With PET-OMat-S (machine-learned potential), we obtain for a (110)-oriented ordered Al0.5Ga0.5As surface (P4/mmm, No. 123) (13.4 Å thick) a surface energy γ of 0.32 J m⁻².

With WC, we obtain for the (100) face of strontium palladium germanide (SrPd2Ge2) (I4/mmm, No. 139) (6.5 Å thick) (remark: doubtful: it includes the strain energy of another functional's geometry) a surface energy γ of 1.12 J m⁻².

With DFT-PBE, we obtain for the (010) surface of MnPd4Zn (P21/m) (4.1 Å film) (remark: not the ground state) a surface energy γ of 1.39 J m⁻².

Calculations on a (100)-oriented Ga3PAs2 surface (Pmn21, No. 31) (7.9 Å thick) with DFT-PBEsol yield a surface energy γ of 0.73 J m⁻².

Calculations on the (010) surface of WGeSi (Cmcm) (12.1 Å film) with DFT-PBE yield a surface energy γ of 1.80 J m⁻².

Calculations on the (001) surface of RuNi2Cu2 (C2/m) (12.2 Å film) with SevenNet-l3i5 (machine-learned potential) yield a surface energy γ of 1.78 J m⁻².

Measurements on the (110) surface of InP (F-43m) find a surface energy of 0.86 J/m² ((110) face, fracture surface energy). With PET-OMAD-S (machine-learned potential), we obtain for the (110) face of InP (indium(III) phosphide) (16.6 Å thick) a surface energy γ of 0.69 J m⁻².

With PW91, we obtain for the (11-20) face of strontium platinum arsenide (SrPtAs) (P63/mmc, No. 194) (8.6 Å thick) (remark: doubtful: it includes the strain energy of another functional's geometry) a surface energy γ of 0.89 J m⁻².

Calculations on a (0001)-oriented rhombohedral antimony surface (14.7 Å thick) with DFT-PBEsol yield a surface energy γ of 0.29 J m⁻².

With PET-MAD-S 1.6 (machine-learned potential), we obtain for a (010)-oriented GeSi2N4 surface (P21/m, No. 11) (7.4 Å thick) a surface energy γ of 2.74 J m⁻².

Calculations on a (111)-oriented intermetallic Cu3Pt surface (Pm-3m, No. 221) (8.6 Å thick) with DFT (LDA) (remark: doubtful: it includes the strain energy of another functional's geometry) yield a surface energy γ of 2.16 J m⁻².

With DFT-PBE, we obtain for a (11-20)-oriented Sr2F3Cl surface (R3m, No. 160) (4.2 Å thick) a surface energy γ of 0.37 J m⁻².

Calculations on the (11-20) face of lead tin selenide (PbSnSe2) (R-3m, No. 166) (8.7 Å thick) with DFT (r2SCAN) (remark: doubtful: it includes the strain energy of another functional's geometry) yield a surface energy γ of 0.24 J m⁻².

With DFT-PBE, we obtain for a (11-20)-oriented TlGaPAs surface (P3m1, No. 156) (6.1 Å thick) (remark: doubtful: it includes the strain energy of another functional's geometry) a surface energy γ of 0.31 J m⁻².

Calculations on the (001) face of ZnSnO3 (zinc metastannate) (C2/m, No. 12) (11.8 Å thick) with DFT (r2SCAN) yield a surface energy γ of 0.79 J m⁻².

Calculations on the (10-11) surface of PtNi2 (P-3m1) (8.5 Å film) with SevenNet-l3i5 (machine-learned potential) yield a surface energy γ of 2.09 J m⁻².